Calculated properties

Compound, Symmetry, Case, Functional, Remark, Formation energy per atom [eV atom⁻¹]
Mg4SnSe5, Imm2, -, r2SCAN+rVV10, doubtful: it includes the strain energy of another functional's geometry, -1.2
InGa2TeSSe, "Cm, No. 8", -, r2SCAN+D3(BJ), -, -0.6
Nb2NiAs, P21/m, -, GGA-PBEsol, -, -0.5
Na2TcI6, "R-3, No. 148", "2D slab, 1 layer thick", MACE-MPA-0 (machine-learned potential), doubtful: it includes the strain energy of another functional's geometry, -0.8